formula	space group	theory	result
Sc₂Ni₉In	No. 166	r2SCAN meta-GGA	plasma energy ħω_p 3.12 eV; root-mean-square Fermi velocity 2.38 ×10⁵ m/s; resistivity–mean free path product (ρλ) 14.3 ×10⁻¹⁶ Ω m²; lowest plasma frequency ω_p 2.23 eV; plasma frequency along the direction where it is highest 3.48 eV; electrical resistivity times electron mean free path (ρ·λ) for transport along the best axis 12.2 ×10⁻¹⁶ Ω m²
WIr3	Pmmn	r2SCAN meta-GGA	plasma energy ħω_p 4.36 eV; root-mean-square Fermi velocity 4.56 ×10⁵ m/s; resistivity–mean free path product (ρλ) 12.4 ×10⁻¹⁶ Ω m²; lowest plasma frequency ω_p 4.24 eV; plasma frequency along the direction where it is highest 4.46 eV; electrical resistivity times electron mean free path (ρ·λ) for transport along the best axis 11.9 ×10⁻¹⁶ Ω m²
dizirconium carbide (Zr₂C)	No. 166	r2SCAN meta-GGA	plasma energy ħω_p 3.95 eV; root-mean-square Fermi velocity 4.48 ×10⁵ m/s; resistivity–mean free path product (ρλ) 14.7 ×10⁻¹⁶ Ω m²; lowest plasma frequency ω_p 3.01 eV; plasma frequency along the direction where it is highest 4.35 eV; electrical resistivity times electron mean free path (ρ·λ) for transport along the best axis 12.2 ×10⁻¹⁶ Ω m²
Bi₂In₂Te₅	No. 164	r²SCAN+rVV10	plasma energy ħω_p 3.18 eV; root-mean-square Fermi velocity 5.50 ×10⁵ m/s; resistivity–mean free path product (ρλ) 28.0 ×10⁻¹⁶ Ω m²; lowest plasma frequency ω_p 2.76 eV; plasma frequency along the direction where it is highest 3.37 eV; electrical resistivity times electron mean free path (ρ·λ) for transport along the best axis 25.4 ×10⁻¹⁶ Ω m²
La₃Mg₂Ge₄	No. 12	r2SCAN meta-GGA	plasma energy ħω_p 2.36 eV; root-mean-square Fermi velocity 4.36 ×10⁵ m/s; resistivity–mean free path product (ρλ) 41.3 ×10⁻¹⁶ Ω m²; lowest plasma frequency ω_p 1.60 eV; plasma frequency along the direction where it is highest 3.14 eV; electrical resistivity times electron mean free path (ρ·λ) for transport along the best axis 28.2 ×10⁻¹⁶ Ω m²
Nb₃Co₄B₇	No. 63	r2SCAN meta-GGA	plasma energy ħω_p 2.23 eV; root-mean-square Fermi velocity 2.19 ×10⁵ m/s; resistivity–mean free path product (ρλ) 23.7 ×10⁻¹⁶ Ω m²; lowest plasma frequency ω_p 1.98 eV; plasma frequency along the direction where it is highest 2.61 eV; electrical resistivity times electron mean free path (ρ·λ) for transport along the best axis 17.8 ×10⁻¹⁶ Ω m²
NiPd₃Ga	No. 12	r2SCAN meta-GGA	plasma energy ħω_p 4.97 eV; root-mean-square Fermi velocity 4.90 ×10⁵ m/s; resistivity–mean free path product (ρλ) 11.8 ×10⁻¹⁶ Ω m²; lowest plasma frequency ω_p 4.69 eV; plasma frequency along the direction where it is highest 5.24 eV; electrical resistivity times electron mean free path (ρ·λ) for transport along the best axis 9.94 ×10⁻¹⁶ Ω m²
Zr₆AuGa	No. 200	r2SCAN meta-GGA	plasma energy ħω_p 3.19 eV; root-mean-square Fermi velocity 2.88 ×10⁵ m/s; resistivity–mean free path product (ρλ) 15.9 ×10⁻¹⁶ Ω m²
CrPd₄Au	No. 12	r2SCAN meta-GGA	plasma energy ħω_p 3.65 eV; root-mean-square Fermi velocity 2.88 ×10⁵ m/s; resistivity–mean free path product (ρλ) 13.2 ×10⁻¹⁶ Ω m²; lowest plasma frequency ω_p 3.14 eV; plasma frequency along the direction where it is highest 3.89 eV; electrical resistivity times electron mean free path (ρ·λ) for transport along the best axis 11.6 ×10⁻¹⁶ Ω m²
ScAgZnIn	F-43m	r2SCAN meta-GGA	plasma energy ħω_p 5.43 eV; root-mean-square Fermi velocity 8.18 ×10⁵ m/s; resistivity–mean free path product (ρλ) 13.8 ×10⁻¹⁶ Ω m²
Mg₃Pt₁₂Cu	No. 123	r2SCAN meta-GGA	plasma energy ħω_p 5.43 eV; root-mean-square Fermi velocity 4.41 ×10⁵ m/s; resistivity–mean free path product (ρλ) 8.29 ×10⁻¹⁶ Ω m²; lowest plasma frequency ω_p 5.13 eV; plasma frequency along the direction where it is highest 5.57 eV; electrical resistivity times electron mean free path (ρ·λ) for transport along the best axis 7.84 ×10⁻¹⁶ Ω m²
YPd₆Cu	No. 123	r2SCAN meta-GGA	plasma energy ħω_p 4.04 eV; root-mean-square Fermi velocity 3.28 ×10⁵ m/s; resistivity–mean free path product (ρλ) 12.4 ×10⁻¹⁶ Ω m²; lowest plasma frequency ω_p 3.61 eV; plasma frequency along the direction where it is highest 4.24 eV; electrical resistivity times electron mean free path (ρ·λ) for transport along the best axis 11.9 ×10⁻¹⁶ Ω m²
ZnIn₅Se₈	No. 216	r²SCAN+rVV10	plasma energy ħω_p 2.87 eV; root-mean-square Fermi velocity 6.30 ×10⁵ m/s; resistivity–mean free path product (ρλ) 38.3 ×10⁻¹⁶ Ω m²
Li6U2ZrN6	P-31m	r2SCAN meta-GGA	plasma energy ħω_p 1.57 eV; root-mean-square Fermi velocity 1.55 ×10⁵ m/s; resistivity–mean free path product (ρλ) 37.9 ×10⁻¹⁶ Ω m²; lowest plasma frequency ω_p 0.12 eV; plasma frequency along the direction where it is highest 1.93 eV; electrical resistivity times electron mean free path (ρ·λ) for transport along the best axis 25.3 ×10⁻¹⁶ Ω m²
BaCaLa₂Ir	No. 123	r2SCAN meta-GGA	plasma energy ħω_p 2.58 eV; root-mean-square Fermi velocity 3.65 ×10⁵ m/s; resistivity–mean free path product (ρλ) 28.6 ×10⁻¹⁶ Ω m²; lowest plasma frequency ω_p 2.55 eV; plasma frequency along the direction where it is highest 2.65 eV; electrical resistivity times electron mean free path (ρ·λ) for transport along the best axis 25.2 ×10⁻¹⁶ Ω m²
Pt₁₂AlSn₃	No. 123	r2SCAN meta-GGA	plasma energy ħω_p 2.06 eV; root-mean-square Fermi velocity 2.77 ×10⁵ m/s; resistivity–mean free path product (ρλ) 35.0 ×10⁻¹⁶ Ω m²; lowest plasma frequency ω_p 1.23 eV; plasma frequency along the direction where it is highest 2.36 eV; electrical resistivity times electron mean free path (ρ·λ) for transport along the best axis 26.8 ×10⁻¹⁶ Ω m²
LaY₂GaC	No. 123	r2SCAN meta-GGA	plasma energy ħω_p 1.08 eV; root-mean-square Fermi velocity 2.17 ×10⁵ m/s; resistivity–mean free path product (ρλ) 100 ×10⁻¹⁶ Ω m²; lowest plasma frequency ω_p 0.99 eV; plasma frequency along the direction where it is highest 1.24 eV; electrical resistivity times electron mean free path (ρ·λ) for transport along the best axis 78.4 ×10⁻¹⁶ Ω m²
ZnGa₈Al₂	No. 123	r2SCAN meta-GGA	plasma energy ħω_p 8.77 eV; root-mean-square Fermi velocity 12.1 ×10⁵ m/s; resistivity–mean free path product (ρλ) 8.21 ×10⁻¹⁶ Ω m²; lowest plasma frequency ω_p 7.90 eV; plasma frequency along the direction where it is highest 9.17 eV; electrical resistivity times electron mean free path (ρ·λ) for transport along the best axis 7.61 ×10⁻¹⁶ Ω m²
Pd₈Pt₂Ge	No. 12	r2SCAN meta-GGA	plasma energy ħω_p 3.67 eV; root-mean-square Fermi velocity 2.63 ×10⁵ m/s; resistivity–mean free path product (ρλ) 11.6 ×10⁻¹⁶ Ω m²; lowest plasma frequency ω_p 3.24 eV; plasma frequency along the direction where it is highest 3.89 eV; electrical resistivity times electron mean free path (ρ·λ) for transport along the best axis 10.4 ×10⁻¹⁶ Ω m²
La₄RuSb	No. 11	r2SCAN meta-GGA	plasma energy ħω_p 2.06 eV; root-mean-square Fermi velocity 2.66 ×10⁵ m/s; resistivity–mean free path product (ρλ) 32.8 ×10⁻¹⁶ Ω m²; lowest plasma frequency ω_p 1.72 eV; plasma frequency along the direction where it is highest 2.40 eV; electrical resistivity times electron mean free path (ρ·λ) for transport along the best axis 25.0 ×10⁻¹⁶ Ω m²
Nb₆RhPt₅	No. 71	r2SCAN meta-GGA	plasma energy ħω_p 6.19 eV; root-mean-square Fermi velocity 6.73 ×10⁵ m/s; resistivity–mean free path product (ρλ) 9.09 ×10⁻¹⁶ Ω m²; lowest plasma frequency ω_p 5.92 eV; plasma frequency along the direction where it is highest 6.35 eV; electrical resistivity times electron mean free path (ρ·λ) for transport along the best axis 8.76 ×10⁻¹⁶ Ω m²
Ba2Rh3PdSn4	P-4m2	r2SCAN meta-GGA	plasma energy ħω_p 3.74 eV; root-mean-square Fermi velocity 4.19 ×10⁵ m/s; resistivity–mean free path product (ρλ) 15.8 ×10⁻¹⁶ Ω m²; lowest plasma frequency ω_p 2.05 eV; plasma frequency along the direction where it is highest 4.34 eV; electrical resistivity times electron mean free path (ρ·λ) for transport along the best axis 11.7 ×10⁻¹⁶ Ω m²
Ti2Pt2Au	P4/mbm	r2SCAN meta-GGA	plasma energy ħω_p 3.63 eV; root-mean-square Fermi velocity 3.46 ×10⁵ m/s; resistivity–mean free path product (ρλ) 14.4 ×10⁻¹⁶ Ω m²; lowest plasma frequency ω_p 3.37 eV; plasma frequency along the direction where it is highest 4.09 eV; electrical resistivity times electron mean free path (ρ·λ) for transport along the best axis 10.6 ×10⁻¹⁶ Ω m²
beta-IrSn₄	-	r2SCAN meta-GGA	plasma energy ħω_p 3.92 eV; root-mean-square Fermi velocity 6.51 ×10⁵ m/s; resistivity–mean free path product (ρλ) 22.8 ×10⁻¹⁶ Ω m²; lowest plasma frequency ω_p 3.54 eV; plasma frequency along the direction where it is highest 4.09 eV; electrical resistivity times electron mean free path (ρ·λ) for transport along the best axis 20.9 ×10⁻¹⁶ Ω m²
Pd₅Ag₂Au₅	No. 12	r2SCAN meta-GGA	plasma energy ħω_p 5.66 eV; root-mean-square Fermi velocity 7.37 ×10⁵ m/s; resistivity–mean free path product (ρλ) 12.4 ×10⁻¹⁶ Ω m²; lowest plasma frequency ω_p 5.30 eV; plasma frequency along the direction where it is highest 5.98 eV; electrical resistivity times electron mean free path (ρ·λ) for transport along the best axis 11.9 ×10⁻¹⁶ Ω m²
YGaSn₂	No. 139	r2SCAN meta-GGA	plasma energy ħω_p 5.44 eV; root-mean-square Fermi velocity 9.13 ×10⁵ m/s; resistivity–mean free path product (ρλ) 16.1 ×10⁻¹⁶ Ω m²; lowest plasma frequency ω_p 4.72 eV; plasma frequency along the direction where it is highest 5.76 eV; electrical resistivity times electron mean free path (ρ·λ) for transport along the best axis 15.0 ×10⁻¹⁶ Ω m²
Fe₃Ni	No. 123	r2SCAN meta-GGA	plasma energy ħω_p 6.51 eV; root-mean-square Fermi velocity 4.99 ×10⁵ m/s; resistivity–mean free path product (ρλ) 8.49 ×10⁻¹⁶ Ω m²; lowest plasma frequency ω_p 6.49 eV; plasma frequency along the direction where it is highest 6.55 eV; electrical resistivity times electron mean free path (ρ·λ) for transport along the best axis 7.89 ×10⁻¹⁶ Ω m²
ScZr2Fe9	R-3m	r2SCAN meta-GGA	plasma energy ħω_p 3.09 eV; root-mean-square Fermi velocity 3.19 ×10⁵ m/s; resistivity–mean free path product (ρλ) 17.9 ×10⁻¹⁶ Ω m²; lowest plasma frequency ω_p 2.33 eV; plasma frequency along the direction where it is highest 3.41 eV; electrical resistivity times electron mean free path (ρ·λ) for transport along the best axis 14.8 ×10⁻¹⁶ Ω m²
Y₂ScAg	No. 99	r2SCAN meta-GGA	plasma energy ħω_p 2.36 eV; root-mean-square Fermi velocity 2.45 ×10⁵ m/s; resistivity–mean free path product (ρλ) 24.5 ×10⁻¹⁶ Ω m²; lowest plasma frequency ω_p 1.45 eV; plasma frequency along the direction where it is highest 2.70 eV; electrical resistivity times electron mean free path (ρ·λ) for transport along the best axis 19.5 ×10⁻¹⁶ Ω m²
Mg3Rh3In2	Pmmm	r2SCAN meta-GGA	plasma energy ħω_p 4.46 eV; root-mean-square Fermi velocity 6.45 ×10⁵ m/s; resistivity–mean free path product (ρλ) 17.0 ×10⁻¹⁶ Ω m²; lowest plasma frequency ω_p 3.67 eV; plasma frequency along the direction where it is highest 4.87 eV; electrical resistivity times electron mean free path (ρ·λ) for transport along the best axis 14.4 ×10⁻¹⁶ Ω m²
Gd₂YNiPt₂Sn₃	No. 38	r2SCAN meta-GGA	plasma energy ħω_p 2.54 eV; root-mean-square Fermi velocity 4.26 ×10⁵ m/s; resistivity–mean free path product (ρλ) 34.8 ×10⁻¹⁶ Ω m²; lowest plasma frequency ω_p 1.82 eV; plasma frequency along the direction where it is highest 3.27 eV; electrical resistivity times electron mean free path (ρ·λ) for transport along the best axis 22.5 ×10⁻¹⁶ Ω m²
LaPtGa₂	No. 63	r2SCAN meta-GGA	plasma energy ħω_p 3.16 eV; root-mean-square Fermi velocity 3.37 ×10⁵ m/s; resistivity–mean free path product (ρλ) 18.1 ×10⁻¹⁶ Ω m²; lowest plasma frequency ω_p 2.59 eV; plasma frequency along the direction where it is highest 3.79 eV; electrical resistivity times electron mean free path (ρ·λ) for transport along the best axis 13.2 ×10⁻¹⁶ Ω m²